First-principles data

formula	space group	functional	mean Bader charge (Nb) [e]	mean Bader charge (Sn) [e]	mean Bader charge (C) [e]
orthorhombic Nb₄Sn₂C	Pbam	DFT (r2SCAN)	0.86	-0.77	-1.91